HSE predicts that the Be_Ga–Al_Ga center in wurtzite GaN (No. 186) (charge 0, spin 1/2, about Cs symmetry, nucleus: N with 1 Al at 1.89 Å and 2 Ga at 1.94 Å, with the most spin) has a smallest-magnitude principal value of the ¹⁴N hyperfine tensor of -8.14 MHz, a ¹⁴N A-tensor eigenvalue of intermediate magnitude of -8.65 MHz, a principal ¹⁴N hyperfine coupling constant of largest magnitude of 101 MHz and a core contribution to A_iso(¹⁴N) of -36.9 MHz.
HSE gives the Y_Al–Mg_Al center in 2H-AlN (charge 0, spin 1/2, about Cs symmetry, nucleus: N with 2 Al at 1.87 to 1.88 Å, 1 Mg at 2.12 Å and 1 Y at 2.17 Å, with the most spin) a smallest-magnitude principal value of the ¹⁴N hyperfine tensor of -10.3 MHz, a ¹⁴N A-tensor eigenvalue of intermediate magnitude of -10.7 MHz, a principal ¹⁴N hyperfine coupling constant of largest magnitude of 90.3 MHz and a core contribution to A_iso(¹⁴N) of -33.5 MHz.
HSE gives the V_O–N_O center in C-type Y2O3 (charge +2, spin 1/2, about C1 symmetry, nucleus: N with 4 Y at 2.21 to 2.89 Å, part of the defect and with the most spin) a smallest-magnitude principal value of the ¹⁴N hyperfine tensor of -21.0 MHz, a ¹⁴N A-tensor eigenvalue of intermediate magnitude of -21.6 MHz, a principal ¹⁴N hyperfine coupling constant of largest magnitude of 86.8 MHz and a core contribution to A_iso(¹⁴N) of -37.7 MHz.
HSE predicts that Mn_Si in sinoite (Si2N2O) (charge -2, spin 5/2, about C1 symmetry, nucleus: N with 2 Si at 1.64 Å and 1 Mn at 2.02 Å, 2.02 Å from the atom with the most spin) has a smallest-magnitude principal value of the ¹⁴N hyperfine tensor of 0.75 MHz, a ¹⁴N A-tensor eigenvalue of intermediate magnitude of 1.06 MHz, a principal ¹⁴N hyperfine coupling constant of largest magnitude of 2.20 MHz and a core contribution to A_iso(¹⁴N) of -0.28 MHz.